DD-r2SCANH gives Zn5STe4 in R3m (+1.12% shear strain between [11-20] and [0001]) a computed Eg^dir of 1.676 eV.

BEEF-vdW predicts that CdHg2S2Se in R3m has a volume per atom of 28.8 Å3/atom.

BEEF-vdW gives Y3ScO in Pm-3m an incompressibility of 67 GPa.

r2SCAN gives Rb6OTe2 in P-3m1 (remark: without LO-TO splitting) an ω_max(Γ) of 262 1/cm.

CHGNet 0.3.0 (machine-learned potential) predicts that MoSnO4 in P213 has a frequency of the lowest Γ-point optical mode (negative values denote imaginary frequencies) of -36.83 1/cm.

LDA predicts that TaW3Si8 in Pmmm has a density of states N(E) averaged over approximately EF ± 0.4 eV of 0.214 states/eV per atom.

M08-SO gives NaK3TiS4 in P-43m (cell parameters taken from NaAg3TiS4) a computed Eg^dir of 5.040 eV.

DSH+SOC predicts that Rb3NaAuICl2 in Pm (+1.5% shear strain between [100] and [010]) has a computed Eg^dir of 4.803 eV.

MS2 predicts that CsCl-type MoAl has a formation enthalpy of 0.14 eV/atom.

r2SCAN gives Hg4S2SeTe in Cm a volume per atom of 26.5 Å3/atom.

r2SCAN+D3(BJ) gives Al5Si in Cmmm a volume per atom of 15.2 Å3/atom.

r2SCAN gives IrCuZn4 in P4/mmm a volume per atom of 16.1 Å3/atom.

rigid-ion Morse (force field) gives ilmenite-type ZnTiO3 in R-3 (+2.25% [0001] uniaxial strain) an E_strain of 3.956 meV/atom and a uniaxial stress (+ tensile, − compressive) of 5.379 GPa.

r2SCAN predicts that TlAlS2 in C2/c has a formation enthalpy of -1.05 eV/atom.

r2SCAN predicts that LiVCoAl in F-43m (remark: without LO-TO splitting) has an ω_max(Γ) of 537 1/cm.

LDA predicts that Ba2CuAgC in P4/mmm has a density of states N(E) averaged over approximately EF ± 0.2 eV of 0.430 states/eV per atom.